Q: What does PBE0-D3(BJ)//ωB97X-D3(BJ) give for gaseous ZnCl(NSi2H6) (name: chloro(disilylamido)zinc) (remark: not checked against measurements)?
A: The ionization energy without geometry relaxation is 9.43 eV, the adiabatic ionisation potential (AIP) is 9.00 eV, the adiabatic electron affinity (AEA) is 1.07 eV and the first VDE of the corresponding monoanion is 2.47 eV.

Task: estimate the r²SCAN result for a Ga atom (neighbours O at 1.81, 1.82, 1.84 and 1.87 Å; nearest metal Ga at 3.04 Å; 6.08 Å from the defect) at an O vacancy holding one H (charge 0; as H on metal; the missing O was bonded to 3 Ga; nearest metals Ga at 1.5 Å, Ga at 2.0 Å, Ga at 2.7 Å, Zn at 2.8 Å and Zn at 3.4 Å) in non-crystalline Ga-Zn oxide of metal composition Ga:Zn = 2:1 (remark: not checked against measurements; a learned potential made the glass; this method's Ga and In couplings were 30 to 70% too small in two measured radicals; the isotropic part lacks core polarization; this form is never the stable one in HSE06).
Answer: ⁶⁹Ga isotropic hyperfine coupling constant 85.3 MHz, principal hyperfine parameter Aii(⁶⁹Ga), smallest by absolute value 81.9 MHz, gallium-69 principal hyperfine parameter A of intermediate magnitude 82.6 MHz and largest-magnitude ⁶⁹Ga A-tensor principal component 91.4 MHz

Q: What does PBEsol give for vacancy-compensated Mg-doped Pca2₁ HfO2, Mg on 3.12% of cation sites and vacancies on 1.56% of O sites (biaxially strained (+2%) (111) film, one Hf31MgO63 special quasi-random supercell, monodomain state, direction 1 the long axis and direction 3 the polar axis, with P measured from fluorite) (remark: not checked against measurements)?
A: The stiffness matrix element C11 is 289 GPa, the stiffness matrix element C22 is 365 GPa, the stiffness matrix element C33 is 370 GPa, the stiffness matrix element C23 is 112 GPa, the stiffness matrix element C13 is 79 GPa and the stiffness matrix element C12 is 103 GPa.

Q: What does r²SCAN give for an O atom (bonded to 3 In and 1 Ga; 3.02 Å from the defect) at interstitial H (charge -1; as H on metal; nearest metals In at 1.8 Å, In at 2.0 Å, Ga at 2.1 Å, In at 2.6 Å and In at 3.5 Å) in a-In–Ga–Zn–O with cation ratio In:Ga:Zn = 4:2:3 (remark: not checked against measurements; a learned potential made the glass; usually not the lowest form at this charge; without the cell's charged background, about 0.2 eV higher per unit of positive charge; with the core hole its sign may differ)?
A: The initial-state O 1s binding energy relative to the average for oxygen in the defect-free film is 0.26 eV and the initial-state O 1s core-level binding energy shift relative to the same atom in the defect-free structure is -0.16 eV.

Task: estimate the transition-state theory on rev-vdW-DF2//r2SCAN+rVV10 result for the reaction C5H13O2Si* + H2O → C5H14O2Si + OH* at a full inhibitor layer of trimethoxy(propyl)silane (bound by Si(nPr)(OMe)3 → SiC5H13O2* + CH2O* + ½ H2; 2.0 per nm²) on clean (110) facet of W (in-plane cell area 1.48 nm², pressure of the gas 10 Pa) (remark: r2SCAN+rVV10 missed its lab check on layers' densities and losses; a higher saddle may lie on the way; the loss may only thin the layer; the reference surface relaxed to a lower form).
Answer: log10 of the site-normalized net reaction rate in s⁻¹ at 150 °C, with competing channels neglected 1.5, log10 of the site-normalized net reaction rate in s⁻¹ at 250 °C, with competing channels neglected 1.5, log10 of the site-normalized net reaction rate in s⁻¹ at 350 °C, with competing channels neglected 1.4 and log10 of the site-normalized net reaction rate in s⁻¹ at 450 °C, with competing channels neglected 1.4

Q: What does r2SCAN on r2SCAN+rVV10 geometries give for one He atom in regular-density glassy SiO2 (structure created by bond switching) (remark: the same calculation in r2SCAN+rVV10 missed its lab check on average over such films; the glass is a bond-switching model)?
A: The overall permeation barrier along the optimal minimum-energy path (MEP) through the glass, referenced to the isolated gas species (5-cell median) is 0.14 eV and the median Ea for diffusion (highest transition state on the easiest route through the glass vs. the most stable site, n = 5 cells) is 0.14 eV.

Q: What does r2SCAN with HSE06 band edges give for Hf on Ti's site in rutile TiO2 (P42/mnm) (with the pure elements as reservoirs) (remark: not checked against measurements)?
A: The defect formation energy E^f for a mid-gap Fermi level is -1.01 eV and the preferred defect charge q with the electron chemical potential at mid-gap is 0.00 e.

Task: estimate the harmonic transition-state theory on r2SCAN+rVV10//rev-vdW-DF2 result for Ti(CH3CH(CH2)CH3)Br3* → TiBr3* + CH3CH(CH2)CH3* on the Al-terminated Al3Ti(110) surface (remark: the same calculation in rev-vdW-DF2 missed its lab check on barriers; may include the slab's own magnetism; the program warned about an electronic state).
Answer: log10 of the backward rate constant in site⁻¹ s⁻¹ at 300 °C and unit coverages 8.0

Task: estimate the r²SCAN result for H_i in a-InGaZnO4 (one H–In bond (1.88 Å) and one H–Ga bond (1.95 Å), first O neighbour of H at 2.49 Å, defect in the -1 charge state) (remark: a learned potential made the glass; this method's wavenumbers just missed their lab check).
Answer: highest H vibrational frequency in the harmonic approximation 1357 1/cm and q_Bader(H) -0.48 e

Q: What does PBEsol + Boltzmann transport give for the MnP-type NiSi(010) surface with a 0.25 ML homoepitaxial adlayer of randomly occupied lattice sites (arithmetic mean, n = 2 samples, simulation cell 114 Å² in area) (remark: the same calculation in r2SCAN missed its lab check on pure metals)?
A: The 1 − p, with p the Fuchs specularity parameter (0 for specular reflection) is 0.889, the thickness-normalized surface resistivity contribution, Δρ·t per surface, thick film, current-direction average is 19.33 μΩ cm nm, the resistivity size-effect coefficient per surface, Δρ × t, thick-film limit, transport along [100] is 14.48 μΩ cm nm and the resistivity size-effect coefficient per surface, Δρ × t, thick-film limit, transport along [001] is 24.18 μΩ cm nm.

Task: estimate the HISS result for an In dangling bond (backed by two P and one O) near the interface of Al2O3 on In-terminated InP(001) (0.4 Å into the InP from interface 1, the upper cation-terminated (001) face of InP against Al2O3, Fermi level at the VBM of InP, against H2 molecules) (remark: one site in one model; not checked against measurements).
Answer: defect formation energy from the H-passivated site, charge state 0 0.59 eV and defect formation energy from the H-passivated site, charge state -1 2.31 eV

Q: What does RPBE//r2SCAN+rVV10 give for the reaction ZrCl2* + F* + SiCl4(g) → ZrCl3* + SiFCl3(g) at the added Zr atom (originally bonded to 6 F) on β-ZrF4(100) with one added ZrF4 unit (1.54 nm² cell) (remark: not checked against measurements)?
A: The energy of reaction for ligand uptake is -0.15 eV.

Task: estimate the r2SCAN molecular dynamics result for one impact of a neutral 35 eV Ar atom on bare Ru(0001) (incident along the normal, aimed at a point 0.1 Å from the middle of the widest gap between the top atoms, on a line that passes 1.46 Å from Ru at the top and 1.58 Å from Ru at the top, slab at 0 K, depths below the host's highest atom, negative above it) (remark: one trajectory, not a mean).
Answer: projectile kinetic energy at 1 fs 35.04 eV, projectile kinetic energy at 6 fs 34.98 eV, projectile kinetic energy at 11 fs 34.62 eV, projectile kinetic energy at 16.1 fs 33.19 eV, projectile kinetic energy at 21.3 fs 28.23 eV and projectile kinetic energy at 27.5 fs 14.88 eV

Task: estimate the r2SCAN+rVV10 result for AlN (wurtzite), In content 50% of cation sites (zero external stress, single Al24In24N48 SQS cell, lowest-lying free (unconstrained) switching path found, 48-f.u. cell).
Answer: V/N_cation at the transition state 25.91 Å3, c/a ratio at the transition state 1.630 and calculated energy gap (at the transition state) 1.18 eV

Task: estimate the r2SCAN with spin–orbit coupling + Boltzmann transport with a constant mean free path result for BaCu2Ga (R-3m, #166) (cell and coordinates from the r²SCAN meta-GGA) (remark: the same calculation in r2SCAN missed its lab check; so anisotropic that a polycrystal's value can lie far from the mean).
Answer: apparent carrier conc. n_Hall at 295 K (from magnitude of avg. RH) 3.85 ×10²² cm⁻³ and Hall mobility per nanometre of carrier mean free path (T = 295 K) 1.12 cm2/V·s

Task: estimate the transition-state theory on r2SCAN+rVV10 result for the reaction [C4H9S]* + Mo(NtBu)2(NMe2)2 → NMe2* + [C4H9S]Mo(NtBu)2(NMe2) (Mo(NtBu)2(NMe2)2 = bis(tert-butylimido)bis(dimethylamido)molybdenum) at a full inhibitor layer of butanethiol (bound by BuSH → C4H9S* + ½ H2; 5.9 per nm²), less one molecule per cell, on clean (110) facet of Mo (in-plane cell area 1.54 nm², pressure of the gas 10 Pa) (remark: not checked against measurements; an inhibitor lifts off the surface, over an unknown barrier; from a constrained structure, not a true saddle; its electronic state is in doubt; the final products' energy is unknown; with estimated vibrations).
Answer: log10 of the site-normalized net reaction rate in s⁻¹ at 150 °C, with competing channels neglected -72.0, log10 of the site-normalized net reaction rate in s⁻¹ at 250 °C, with competing channels neglected -59.4 and log10 of the site-normalized net reaction rate in s⁻¹ at 350 °C, with competing channels neglected -50.9